Simulation summary

crystal & case & functional & remark & reaction energy from total electronic energies [eV] & Gibbs free energy of reaction at 200 °C and 1 bar partial pressure of each gas [eV] & Gibbs free energy of reaction at 300 °C and 1 bar partial pressure of each gas [eV] & Gibbs free energy of reaction at 400 °C and 1 bar partial pressure of each gas [eV] \\
\hline
balanced reaction 5 Ti(C$_6$H$_6$)$_2$ + 3 Si$_2$H$_6$ → Ti$_5$Si$_3$ + 10 C$_6$H$_6$ + 3 H$_2$ + 3 SiH$_4$ (solid Ti$_5$Si$_3$, all other species gaseous) & - & RPBE//rev-vdW-DF2 & this method missed its lab check, putting depositions too far uphill & -8.64 & -13.27 & -14.22 & -15.16 \\
reaction ScCp3(g) + 1/2 Si2Cl6(g) + 3 H2(g) → ScSi(s) + 3 CpH(g) + 3 HCl(g) & - & RPBE//rev-vdW-DF2 & this method missed its lab check, putting depositions too far uphill & 2.81 & 1.53 & 1.23 & 0.96 \\
reaction of MoBr$_4$(g) with 6 SiH$_2$I$_2$(g) to give MoSi$_2$(s), SiBr$_4$(g), 3 SiI$_4$(g) and 6 H$_2$(g) & - & r²SCAN+rVV10//rev-vdW-DF2 & this method missed its lab check, putting depositions too far uphill & -3.59 & -4.42 & -4.56 & -4.70 \\
reaction Ir(CH2CHCH2)(CO)3(g) + 19/2 O3(g) → Ir(s) + 6 CO2(g) + 2 H2(g) + 19/2 O2(g) + 1/2 H2O(g) & - & optB88-vdW//rev-vdW-DF2 & this method missed its lab check, putting depositions too far uphill & -33.77 & -38.48 & -39.44 & -40.37 \\
reaction 2 Pt(s) + SiH(CH3)3(g) → Pt2Si(s) + 1/2 C(s) + 5/2 CH4(g) & - & rev-vdW-DF2 & not checked against measurements & -2.43 & -3.15 & -3.29 & -3.44 \\
the reaction 1/2 [ScCl3]2(g) + 12 Al(CH3)2Cl(g) → Al3Sc(s) + 6 Al(CH3)Cl2(g) + 3 AlCl(g) + 18 CH3(g) & - & r²SCAN+rVV10//rev-vdW-DF2 & this method missed its lab check, putting depositions too far uphill & 36.17 & 25.57 & 23.72 & 21.89 \\
the reaction Cu(hfac)2(g) + 2 Al(CH3CH(CH2)CH3)3(g) → CuAl2(s) + 4/7 Hhfac(g) + 6/7 CF2CCHCCF(g) + 6 CH3C(CH2)CH3(g) + 20/7 CO(g) + 6 HF(g) & Hhfac: hexafluoroacetylacetone (enol), hfac: hexafluoroacetylacetonate & rev-vdW-DF2 & this method missed its lab check, putting depositions too far uphill & 7.39 & -3.75 & -5.88 & -8.00 \\
reaction NiCp2(g) + 3 SiH2Cl2(g) → NiSi(s) + 2 CpH(g) + 2 SiHCl3(g) + H2(g) & - & optB88-vdW//rev-vdW-DF2 & this method missed its lab check, putting depositions too far uphill & -2.01 & -2.40 & -2.49 & -2.59 \\
the reaction W((CH3)3CN)2(N(CH3)2)2(g) + NH3(g) → W(s) + 5 HCN(g) + 7 CH4(g) & - & RPBE//rev-vdW-DF2 & this method missed its lab check, putting depositions too far uphill & 3.40 & -4.61 & -6.08 & -7.54 \\
reaction 5/2 Al(C2H5)3(g) + 1/2 [RuF5]2(g) → Ru(s) + 5/2 Al(C2H5)2F(g) + 5/2 C2H4(g) + 5/2 HF(g) & - & r²SCAN+rVV10//rev-vdW-DF2 & this method missed its lab check, putting depositions too far uphill & -4.07 & -7.41 & -8.07 & -8.71 \\
reaction MoOCl4(g) + 4/7 (CH3)2NNH2(g) → Mo(s) + 4/7 HCN(g) + 4/7 CO(g) + 2/7 N2(g) + 3/14 O2(g) + 4 HCl(g) & - & RPBE//rev-vdW-DF2 & this method missed its lab check, putting depositions too far uphill & 3.30 & 0.07 & -0.50 & -1.08 \\
reaction Rh(hfac)(CO)2(g) + 2 HCOOH(g) → Rh(s) + CF3CHO(g) + 7 CO(g) + 1/2 H2(g) + 3 HF(g) & hfac: hexafluoroacetylacetonate & RPBE//rev-vdW-DF2 & this method missed its lab check, putting depositions too far uphill & 4.54 & -2.42 & -3.72 & -5.01 \\